DFT results

- the gas-phase reaction AsH2(SMe) → AsH2 + SMe: PBE0-D3(BJ) R(As-S_LG) in the reactant, LG = leaving group 2.226 Å, total Wiberg-Mayer bond order to the dissociating ligand 1.01, relaxed force constant of the bond that breaks 205 N/m, sum of Bader atomic charges over the leaving ligand in the reactant -0.29 e, electronic dissociation energy to unrelaxed fragments 256 kJ mol⁻¹